DFT results

| formula | space group | case | method | remark | calculated band gap [eV] |
|---|---|---|---|---|---|
| OsTlOCl4 | C2/m | +3% biaxial strain in the (100) plane, other dimensions held | HISS | - | 0.00 |
| hexagonal KAuTe | P63/mmc, no. 194 | - | PBEsol0 | doubtful | 0.51 |